Simulation summary

At the r²SCAN shifted to the HSE06 gap + SOC level, lithium yttrium bismuth selenide (Li4Y3BiSe8) in R-3m shows a long-wavelength index of refraction of 2.68, a high-frequency dielectric constant of 7.17, an optical constant n at 589 nm of 2.99, a zero-frequency electronic birefringence Δn(0) of 0.121, a birefringence value (Δn) at λ = 589 nm of 0.181 and an absorption threshold for vertical transitions at α = 1 μm⁻¹ of 2.63 eV. According to r²SCAN+U shifted to the HSE06 gap, MnO(SeO4) in C2/c has a long-wavelength index of refraction of 2.31, a high-frequency dielectric constant of 5.35, an optical constant n at 589 nm of 2.68, a zero-frequency electronic birefringence Δn(0) of 0.398, a birefringence value (Δn) at λ = 589 nm of 0.630 and an absorption threshold for vertical transitions at α = 1 μm⁻¹ of 1.97 eV. According to r²SCAN+rVV10 shifted to the HSE06 gap, Nd7S6Cl9 in P2/c has a long-wavelength index of refraction of 2.18, a high-frequency dielectric constant of 4.74, an optical constant n at 589 nm of 2.26, a zero-frequency electronic birefringence Δn(0) of 0.101, a birefringence value (Δn) at λ = 589 nm of 0.129 and an Abbe's number of 18. At the r²SCAN+U shifted to the HSE06 gap level, LiCo2P3O10 in P2_1/m shows a long-wavelength index of refraction of 1.68, a high-frequency dielectric constant of 2.81, an optical constant n at 589 nm of 1.69, a zero-frequency electronic birefringence Δn(0) of 0.023, a birefringence value (Δn) at λ = 589 nm of 0.025 and an Abbe's number of 66. According to r²SCAN shifted to the HSE06 gap, BiAlGeO5 in Pbam has a long-wavelength index of refraction of 2.10, a high-frequency dielectric constant of 4.41, an optical constant n at 589 nm of 2.15, a zero-frequency electronic birefringence Δn(0) of 0.052, a birefringence value (Δn) at λ = 589 nm of 0.060 and an Abbe's number of 28. At the r²SCAN+rVV10 shifted to the HSE06 gap level, C13H13N3O6 in P-1 shows a long-wavelength index of refraction of 1.75, a high-frequency dielectric constant of 3.06, an optical constant n at 589 nm of 1.79, a zero-frequency electronic birefringence Δn(0) of 0.280, a birefringence value (Δn) at λ = 589 nm of 0.322 and an Abbe's number of 23. According to r²SCAN+rVV10 shifted to the HSE06 gap, PaHfSe4 in C2/m has a long-wavelength index of refraction of 2.76, a high-frequency dielectric constant of 7.63, an optical constant n at 589 nm of 2.42, a zero-frequency electronic birefringence Δn(0) of 0.513, a birefringence value (Δn) at λ = 589 nm of 0.281 and an absorption threshold for vertical transitions at α = 1 μm⁻¹ of 1.52 eV. According to r²SCAN shifted to the HSE06 gap, NaCeON in R-3m has a long-wavelength index of refraction of 2.53, a high-frequency dielectric constant of 6.41, an optical constant n at 589 nm of 2.93, a zero-frequency electronic birefringence Δn(0) of 0.194, a birefringence value (Δn) at λ = 589 nm of 0.244 and an absorption threshold for vertical transitions at α = 1 μm⁻¹ of 2.34 eV.